Computed values

We ran DFT (r2SCAN) on Na2O3Sn2 [I213] and found that its shear modulus is 26 GPa and its Young's modulus is 62 GPa.
When tetragonal ADA (ammonium dihydrogen arsenate) is calculated with DFT (r2SCAN), the net moment is 0.00 μB/atom.
We ran r2SCAN with the gap of HSE06, with independent particles on MgSSe [R3m] and found that its highest principal long-wave refractive index is 2.90 and its energy of the single oscillator that stands for its dispersion is 4.8 eV.
When Sr3SnS4 [R3m] is calculated with r2SCAN+rVV10, the energy of formation is -2.00 eV/atom.
We ran r2SCAN, quasi-harmonic to first order on Hf6Fe23 [Fm-3m] and found that its mean linear thermal expansion at 300 K by r2SCAN is 9.2 10⁻⁶/K, its mean linear thermal expansion from 300 to 1000 K by r2SCAN is 10.0 10⁻⁶/K, its mean Grüneisen parameter at 300 K by r2SCAN is 1.47 and its thermal pressure coefficient at 300 K by r2SCAN is 4.16 MPa/K.
We ran HSE06, with r2SCAN's spin-orbit correction and a shift set by hand on Cd4S3Se [P-43m] (wavelength: 405, thickness: 500, diameter: 20, bias: 1.2, gap: HSE06, bands: semilocal, shift: 0.51) (remark: with an input set by hand) and found that its computed band gap in the photodiode is 2.41 eV.
We ran DFT (r2SCAN) on As2GaY [Pmc21] and found that its energy of formation is -0.79 eV/atom.
When a (20-1) slab of AgInMg2Se4 [Cm] is calculated with r2SCAN+rVV10, the surface energy is 0.51 J/m2.
We ran DFT (r2SCAN) on a (101) slab of Be3Ru [I4/mmm] and found that its work function is 4.81 eV.
When a (10-11) slab of As3Cd3GeHg3S12Tl [R3] is calculated with r2SCAN+rVV10 (remark: may be polar), the surface energy is 0.57 J/m2.
When Li8N6O20 [C2/c] is calculated with hybrid DFT (HSE06), the computed band gap is 3.31 eV.
We ran DFT (r2SCAN) on BiLuO6Te [P212121] (temperature: 300) and found that its lattice thermal conductivity in its best direction at 300 K by the Boltzmann equation in r2SCAN is 2.29 W/(m K), its mean lattice thermal conductivity with one isotope of each element at 300 K by the Boltzmann equation in r2SCAN is 2.21 W/(m K), its share of the heat-carrying phonons' scattering that is by four-phonon collisions at 300 K by the Boltzmann equation in r2SCAN is 4.6 %, its free path beyond which half of the heat is carried at 300 K by the Boltzmann equation in r2SCAN is 39.1 nm, its lattice thermal conductivity along a at 300 K by the Boltzmann equation in r2SCAN is 2.23 W/(m K) and its lattice thermal conductivity along b at 300 K by the Boltzmann equation in r2SCAN is 2.29 W/(m K).
We ran Boltzmann equation in r2SCAN on K5Na2LiSi8 [P21] (temperature: 300) and found that its mean lattice thermal conductivity in r2SCAN at 300 K is 0.43 W/(m K), its lattice thermal conductivity in its worst direction at 300 K by the Boltzmann equation in r2SCAN is 0.37 W/(m K), its ratio of the best direction's lattice thermal conductivity to the worst's at 300 K by the Boltzmann equation in r2SCAN is 1.31, its mean width of the phonons, as a share of their frequency, at 300 K by the Boltzmann equation in r2SCAN is 6.00 % and its share of the lattice thermal conductivity that is tunnelling between modes at 300 K by the Boltzmann equation in r2SCAN is 59.00 %.
When TiPo2O6 [Aea2] is calculated with hybrid DFT (HSE06), the computed least direct gap is 3.97 eV, the computed band gap with spin-orbit coupling is 3.03 eV, the density is 7.83 g/cm³ and the energy above competing phases is 45 meV/atom.
When half-Heusler HfPtGe [F-43m] is calculated with DFT (r2SCAN), the density is 12.87 g/cm³, the energy above competing phases is -245 meV/atom and the cohesive energy is 6.41 eV/atom.
We ran r2SCAN+U on Na5Cu3Ti4O12 [C2/m] and found that its static permittivity is 17.8.
We ran DFT (r2SCAN) on a (11-23) slab of B2Sc2Se [P-6m2] and found that its surface energy is 1.37 J/m2.
When AlPSi [Pmn21] is calculated with r2SCAN+rVV10, the net moment is 0.00 μB/atom.
When MoO5S [P-1] is calculated with r2SCAN+U, the shear modulus is 48 GPa and the Young's modulus is 116 GPa.
When GaI2Pd5 [I4/mmm] is calculated with Meep, on r2SCAN, the wire grid's extinction ratio at 193 nm is 26.5 dB and the wire grid's transmittance at 193 nm is 28 %.
We ran DFT (r2SCAN) on BaNi2P8 [Fm-3m] and found that its net moment is 0.00 μB/atom.
We ran HSE06+D3 on F6SiSn [R-3m] and found that its net moment is 0.00 μB/atom.
When the (11-1) surface of V5S8 [C2/m] is calculated with DFT (r2SCAN), the surface energy is 0.45 J/m2.
We ran DFT (r2SCAN) on CdCu3 [P63/mmc] and found that its net moment is 0.00 μB/atom.
When MgNb5Sb2 [P-4m2] is calculated with r2SCAN+rVV10, the energy of formation is -0.18 eV/atom.
When Co4HfSc [F-43m] (non-spin-polarized) is calculated with DFT (r2SCAN), the bulk modulus is 197 GPa.
We ran r2SCAN+rVV10 on STe4Zn5 [Imm2] and found that its bulk modulus is 56 GPa.
We ran r2SCAN+rVV10 on a (101) slab of AgAsO5Ti [Pna21] (remark: may be polar) and found that its surface energy is 1.01 J/m2.
We ran DFT (r2SCAN) on BaBiKO6W [Cm] and found that its energy of formation is -2.28 eV/atom.
We ran DFT (r2SCAN) on CrH3 [R-3c] and found that its energy of formation is 0.09 eV/atom.
We ran DFT (r2SCAN) on CuPt-ordered AlInP2 [R3m] and found that its volume is 23.0 Å³/atom.
We ran r2SCAN+rVV10 on InGaAs2 [I-42d] and found that its net moment is 0.00 μB/atom.